Compound & Symmetry & Theory & Result \\
\hline
YPd$_2$Ga & Pnma, No. 62 & r2SCAN & vibrational free energy (50 K) 24 meV/atom; vibrational free energy (100 K) 19 meV/atom; vibrational free energy (200 K) -5 meV/atom; vibrational free energy (298 K) -40 meV/atom; vibrational free energy (600 K) -192 meV/atom; vibrational free energy (1000 K) -453 meV/atom \\
Zr$_2$Pt$_2$GaBi & I$\bar{4}$2d, No. 122 & r2SCAN & mean on site force constant (Zr) 185 N/m; mean on site force constant (Pt) 177 N/m; mean on site force constant (Ga) 104 N/m; mean on site force constant (Bi) 172 N/m \\